crystal, case, functional, isotropic ⁴⁷Ti hyperfine coupling a [MHz], axial ⁴⁷Ti hyperfine coupling b (A∥ = a + 2b) [MHz], quadrupole coupling eQVzz/h of ⁴⁷Ti [MHz], net spin on the atom (in its Voronoi cell) [electrons]
rutile (TiO2), "Ga on the Ti site (Ga(Ti)), charge 0, spin 1/2, about C1 symmetry, nucleus: Ti with 6 O at 1.91 to 2.02 Å, 4.57 Å from the atom with the most spin", PBEsol on HSE06 geometries, 0.01, -0.11, -15.7, -0.001